DFT results

Ti3NbAl2Ru6 (No. 12) was studied in AM05 (remark: doubtful: it includes the strain energy of another functional's geometry), where its mixing enthalpy with respect to P4/mmm TiNbRu2 and P4/mmm TiAlRu2 equals -64.16 meV atom⁻¹.